DFT-r2SCAN run on In3GaO6 [R3], -1% biaxial strain in the (0001) plane finished: conduction-band effective mass = 0.20 m_0
DFT-PBEsol run on Ga4InN5 [R-3m] finished: conduction-band effective mass = 0.23 m_0
DFT-PBE run on tetragonal ordered Hf0.75Zr0.25O2 [I-42m] finished: conduction-band effective mass = 0.88 m_0
DFT-PBE run on SrBaHf2O6 [Cmmm], on the lattice of SrBaTi2O6 finished: conduction-band effective mass = 0.44 m_0
DFT-PBEsol run on tetragonal Sr2TiZrO6 [P4/mmm] (remark: doubtful) finished: conduction-band effective mass = 0.66 m_0
DFT-PBEsol run on tetragonal Sr2TiHfO6 [P4/mmm] (remark: doubtful) finished: conduction-band effective mass = 0.66 m_0
DFT (LDA) run on monoclinic ordered GeS0.5Se0.5 [P21/m] finished: conduction-band effective mass = 0.18 m_0
PBE+SOC run on zinc-blende AlP [F-43m], on the lattice of GaP finished: conduction-band effective mass = 0.33 m_0